First-principles data

Crystal; Space group; System; Functional; Remark; Result; experiment
Hf2Zr2GeO10; R-3m; -; DFT-PBEsol; -; "crystallographic density Dx 8.185 g cm⁻³; average nearest-neighbor distance ⟨dNN⟩ 2.128 Å; unit-cell parameter a 3.548 Å; lattice parameter c 43.09 Å; average of the 8 shortest interatomic distances from the Ge site 2.095 Å"; -
monoclinic In₄AsP₃; Cc, no. 9; -; DFT-PBE; -; "crystallographic density Dx 4.795 g cm⁻³; average nearest-neighbor distance ⟨dNN⟩ 2.588 Å; unit-cell parameter a 8.486 Å; lattice parameter b 14.70 Å; lattice parameter c 8.153 Å; lattice parameter β (conventional cell) 121.3 deg"; -
Zr7Co6; R-3m; -; DFT-PBEsol; -; "crystallographic density Dx 8.102 g cm⁻³; average nearest-neighbor distance ⟨dNN⟩ 2.626 Å; unit-cell parameter a 5.182 Å; lattice parameter c 26.23 Å; mean radius of the first coordination shell around the zirconium site 2.934 Å"; -
monoclinic Pb₂LaTaO₆; C2/m, no. 12; -; DFT-PBEsol; -; "crystallographic density Dx 9.036 g cm⁻³; average nearest-neighbor distance ⟨dNN⟩ 2.128 Å; unit-cell parameter a 10.04 Å; lattice parameter b 5.892 Å; lattice parameter β (conventional cell) 123.5 deg; average of the 5 shortest interatomic distances from the Pb site 2.562 Å"; -
tetragonal Zn₂Ge₃Sn₃O₈; P4mm, no. 99; -; rev-vdW-DF2; -; "crystallographic density Dx 5.339 g cm⁻³; average nearest-neighbor distance ⟨dNN⟩ 2.097 Å; unit-cell parameter a 3.806 Å; lattice parameter c 17.88 Å; average of the 4 shortest interatomic distances from the Ge site 2.137 Å"; -
cubic Mg₃Fe₃As₄; P-43m, no. 215; -; DFT-PBEsol; not the ground state; "crystallographic density Dx 4.959 g cm⁻³; average nearest-neighbor distance ⟨dNN⟩ 2.431 Å; unit-cell parameter a 5.655 Å; average of the 4 shortest interatomic distances from the Fe site 2.325 Å"; -
orthorhombic MoNbS₄; Cmmm, no. 65; -; DFT-r2SCAN; -; "crystallographic density Dx 4.520 g cm⁻³; average nearest-neighbor distance ⟨dNN⟩ 2.402 Å; unit-cell parameter a 8.370 Å; lattice parameter b 8.432 Å; lattice parameter c 3.301 Å; average of the 6 shortest interatomic distances from the Nb site 2.444 Å"; -
tetragonal NiFe; P4mm, no. 99; input structure: Cmm2, No. 35; DFT-PBE; -; "crystallographic density Dx 8.364 g cm⁻³; average nearest-neighbor distance ⟨dNN⟩ 2.504 Å; unit-cell parameter a 2.504 Å; lattice parameter c 10.88 Å; smallest separation between any nickel atom and another atom 2.504 Å"; NiFe (tetrataenite, P4/mmm): density 8.28 g/cm³
rhombohedral PbSi₄C₅; R3m, no. 160; -; DFT (LDA); -; "crystallographic density Dx 5.452 g cm⁻³; average nearest-neighbor distance ⟨dNN⟩ 1.895 Å; unit-cell parameter a 3.184 Å; lattice parameter c 39.51 Å; average of the 4 shortest interatomic distances from the Pb site 2.155 Å"; -
ScSb3STe5; R3m; -; PBE+D3(BJ); -; "crystallographic density Dx 6.097 g cm⁻³; average nearest-neighbor distance ⟨dNN⟩ 2.912 Å; unit-cell parameter a 4.156 Å; lattice parameter c 59.02 Å; average of the 6 shortest interatomic distances from the Sc site 2.928 Å"; -
WV3As4; P-3m1; -; DFT-PBEsol; -; "crystallographic density Dx 8.830 g cm⁻³; average nearest-neighbor distance ⟨dNN⟩ 2.479 Å; unit-cell parameter a 3.233 Å; lattice parameter c 13.22 Å; average of the 6 shortest interatomic distances from the As site 2.493 Å"; -
tetragonal LaYSc₂O₆; P4/mmm, no. 123; -; DFT-PBE; -; "crystallographic density Dx 5.183 g cm⁻³; average nearest-neighbor distance ⟨dNN⟩ 2.182 Å; unit-cell parameter a 4.047 Å; lattice parameter c 8.092 Å; average of the 6 shortest interatomic distances from the Sc site 2.024 Å"; -
hexagonal Ti₂SiC; P-6m2, no. 187; -; DFT-PBEsol; -; "crystallographic density Dx 4.379 g cm⁻³; average nearest-neighbor distance ⟨dNN⟩ 2.279 Å; unit-cell parameter a 2.997 Å; lattice parameter c 6.620 Å; average of the 6 shortest interatomic distances from the C site 2.147 Å"; -
Hf3N2; R3m; -; DFT-PBE; -; "crystallographic density Dx 13.38 g cm⁻³; average nearest-neighbor distance ⟨dNN⟩ 2.252 Å; unit-cell parameter a 3.190 Å; lattice parameter c 23.80 Å; mean radius of the first coordination shell around the hafnium site 2.271 Å"; -
rhombohedral Th₂Zn₁₇; R-3m, no. 166; -; DFT-PBEsol; -; "crystallographic density Dx 8.806 g cm⁻³; average nearest-neighbor distance ⟨dNN⟩ 2.606 Å; unit-cell parameter a 8.897 Å; lattice parameter c 13.00 Å; mean radius of the first coordination shell around the zinc site 2.690 Å"; a = 9.03, c = 13.2 Å (Th2Zn17 type)
Rh; Fm-3m; -; DFT-PBE; -; "crystallographic density Dx 12.18 g cm⁻³; average nearest-neighbor distance ⟨dNN⟩ 2.708 Å; unit-cell parameter a 3.829 Å; average of the 12 shortest interatomic distances from the Rh site 2.708 Å"; density 12.3 g/cm³ (293 K), a = 3.8 Å (cubic close packed, electrolytically deposited)